Simulation summary

tetragonal Fe1 Pt1 Sc2 (P4/mmm, No. 123), (110) surface, slab thickness = 9.0 Å by r2SCAN+rVV10 → density of states within about 0.2 eV of the Fermi energy 0.679 states/eV per atom, near-E_F spin polarization -7.37 %, largest local magnetic moment (spin contribution) 2.872 Bohr magnetons